Computed values

- bare Rh(111) slab, surface Rh atom (bonded to H and 9 Rh; level with the adsorbate-free surface's top heavy atom; one of 2 alike) beside reacted CH2 (split into CH (on Rh) and H (on Rh)), coverage 1.01 per nm²: r²SCAN+rVV10 (remark: other products may be lower) bond length Rh-H 1.85 Å, shortest bond length Rh-Rh 2.62 Å, longest bond length Rh-Rh 2.76 Å